According to ωB97X-D3(BJ), the gas-phase oxidative addition Ir(EtCp)(CO) + CH3OH → IrH(CH3O)(EtCp)(CO) has a r_O–H (broken bond, product geometry) of 2.47 Å, a Mayer bond order (MBO) of the cleaved O–H bond in the product of 0.00, a d(Ir–O) of the new bond in the product of 2.01 Å, a MBO(Ir–O) for the new bond in the product of 0.66, a d(Ir–H) of the new bond in the product of 1.58 Å and a MBO(Ir–H) for the new bond in the product of 0.88.

According to ωB97X-D3(BJ), the transition state of the gas-phase oxidative addition Ir(Me-amd)(CO) + CH3OH → IrH(Me-amd)(CH3O)(CO) (singlet path; Me-amd: N,N'-dimethylacetamidinate) has a d(O–H) of the breaking bond of 1.38 Å, an O-H Mayer bond order (breaking bond) of 0.32, a forming Ir–O bond length of 2.08 Å, a Mayer bond order (MBO) of the Ir–O bond being formed of 0.54, a forming Ir–H bond length of 1.60 Å and a Mayer bond order (MBO) of the Ir–H bond being formed of 0.73.

According to ωB97X-D3(BJ), the transition state of the gas-phase oxidative addition Ir(Me-amd)(CO) + H2O → IrH(Me-amd)(OH)(CO) (singlet path; Me-amd: N,N'-dimethylacetamidinate) has a d(O–H) of the breaking bond of 1.39 Å, an O-H Mayer bond order (breaking bond) of 0.33, a forming Ir–O bond length of 2.09 Å, a Mayer bond order (MBO) of the Ir–O bond being formed of 0.61, a forming Ir–H bond length of 1.61 Å and a Mayer bond order (MBO) of the Ir–H bond being formed of 0.73.

According to ωB97X-D3(BJ), the reactant complex of the gas-phase oxidative addition Ru(cod)(CO)2 + H2O → RuH(cod)(OH)(CO)2 (singlet; cod: 1,5-cyclooctadiene) has a distance between the O and H atoms whose bond is broken in the reaction of 0.97 Å, a Mayer bond order (MBO) of the O–H bond cleaved during the reaction of 0.97, a Ru-O internuclear distance for the bond formed in going from reactants to products of 2.41 Å, a Mayer bond order of the Ru–O bond formed in the reaction of 0.24, a Ru-H internuclear distance for the bond formed in going from reactants to products of 2.81 Å and a Mayer bond order of the Ru–H bond formed in the reaction of 0.00.